DFT results

[PBEsol] Zn5S4Se (R3m): D_calc = 4.463 g/cm^3, average nearest-neighbor distance ⟨d_NN⟩ = 2.330 Å, lattice parameter a = 3.830 Å, unit-cell parameter c = 46.94 Å, ⟨d_NN⟩ (Zn site, 4-fold coordination) = 2.346 Å
[PBE+D3(BJ)] W2S3Se (Cm, no. 8): D_calc = 8.353 g/cm^3, average nearest-neighbor distance ⟨d_NN⟩ = 2.430 Å
[PBE+D3(BJ)] HfPt2S6 (hafnium platinum sulfide) (C2/m, no. 12): D_calc = 7.263 g/cm^3, average nearest-neighbor distance ⟨d_NN⟩ = 2.417 Å, lattice parameter a = 17.83 Å, cell parameter along the b axis = 3.577 Å, unit-cell parameter c = 5.459 Å, angle between the a and c axes of the conventional cell = 91.58 deg
[r2SCAN] GeBi2S2Te2 (Imm2, no. 44): D_calc = 6.288 g/cm^3, average nearest-neighbor distance ⟨d_NN⟩ = 2.650 Å, lattice parameter a = 5.716 Å, cell parameter along the b axis = 6.168 Å, unit-cell parameter c = 12.13 Å, ⟨d_NN⟩ (Bi site, 6-fold coordination) = 3.023 Å
[PBEsol] B2 YZn: D_calc = 5.868 g/cm^3, average nearest-neighbor distance ⟨d_NN⟩ = 3.049 Å, lattice parameter a = 3.521 Å, ⟨d_NN⟩ (Y site, 8-fold coordination) = 3.049 Å [experimental value: a = 3.577 Å (CsCl type, 298 K)]
[LDA] Ba2HfZrO6 (barium hafnium zirconium oxide) (Fm-3m, no. 225): D_calc = 7.479 g/cm^3, average nearest-neighbor distance ⟨d_NN⟩ = 2.237 Å, lattice parameter a = 8.285 Å, ⟨d_NN⟩ (Hf site, 6-fold coordination) = 2.061 Å
[PBEsol] Sr2HfPbO6 (strontium hafnium lead oxide) (I4/m, no. 87): D_calc = 7.779 g/cm^3, average nearest-neighbor distance ⟨d_NN⟩ = 2.172 Å, lattice parameter a = 5.779 Å, unit-cell parameter c = 8.398 Å, ⟨d_NN⟩ (Pb site, 6-fold coordination) = 2.155 Å
[rVV10] InBP2 (P-6m2, no. 187): D_calc = 3.233 g/cm^3, average nearest-neighbor distance ⟨d_NN⟩ = 2.260 Å, lattice parameter a = 3.915 Å, unit-cell parameter c = 7.257 Å, ⟨d_NN⟩ (In site, 3-fold coordination) = 2.260 Å